PBEsol run on TaW3Mo8(001) (space group Immm, no. 71), 14.2 Å slab finished: surface energy γ = 3.70 J m-2
optPBE-vdW run on NaLiZnSe2(110) (space group C2/m, no. 12), 15.2 Å slab (remark: doubtful: it includes the strain energy of another functional's geometry) finished: surface energy γ = 0.53 J m-2
MACE-MPA-0 (machine-learned potential) run on Pt4Pd3(010) (space group Immm, no. 71), 5.9 Å slab finished: surface energy γ = 1.77 J m-2
r²SCAN run on lutetium scandate(11-20) (space group P63/mmc, no. 194), 3.5 Å slab finished: surface energy γ = 1.23 J m-2
SevenNet-l3i5 (machine-learned potential) run on Ca2GeS4(001) (space group Fddd, no. 70), 3.8 Å slab finished: surface energy γ = 0.42 J m-2
r²SCAN run on Mg2RuH6(111) (space group Fm-3m, no. 225), 11.4 Å slab finished: surface energy γ = 0.54 J m-2
r²SCAN run on GdPt2In(10-10) (space group P63/mmc, no. 194), 7.9 Å slab (remark: doubtful: it includes the strain energy of another functional's geometry) finished: surface energy γ = 1.60 J m-2
HSE06 run on WRhPt3Ni(110) (space group Cmcm, no. 63), 8.1 Å slab (remark: doubtful: it includes the strain energy of another functional's geometry) finished: surface energy γ = 1.75 J m-2
rMS-RPBEl run on Ir6Al2B(111) (space group Fm-3m, no. 225), 9.1 Å slab (remark: doubtful: it includes the strain energy of another functional's geometry) finished: surface energy γ = 2.45 J m-2
r2SCAN+D3(BJ)+SOC run on Al3B2As5(100) (space group Imm2, no. 44), 5.6 Å slab (remark: doubtful: it includes the strain energy of another functional's geometry) finished: surface energy γ = 1.05 J m-2
LDA run on Y3GeC(100) (space group Cmcm, no. 63), 5.5 Å slab (remark: doubtful: it includes the strain energy of another functional's geometry) finished: surface energy γ = 1.59 J m-2
HSE06 run on Mg4Pt2PdAg(11-20) (space group R-3m, no. 166), 9.0 Å slab (remark: doubtful: it includes the strain energy of another functional's geometry) finished: surface energy γ = 1.10 J m-2
r²SCAN run on Pd2TeSe2S (space group P21), (100) surface, 18.3 Å film (remark: doubtful: it includes the strain energy of another functional's geometry) finished: surface energy γ = 0.43 J m-2
HISS+SOC run on half-Heusler TiIrAs (space group F-43m), (110) surface, 4.2 Å film (remark: doubtful: it includes the strain energy of another functional's geometry) finished: surface energy γ = 2.03 J m-2
PET-OMat-S (machine-learned potential) run on Co3PdNi2 (space group P-6m2), (11-20) surface, 3.8 Å film finished: surface energy γ = 2.12 J m-2
HSE06 run on RbLi2InCl6(11-20) (space group R-3, no. 148), 12.7 Å slab finished: surface energy γ = 0.16 J m-2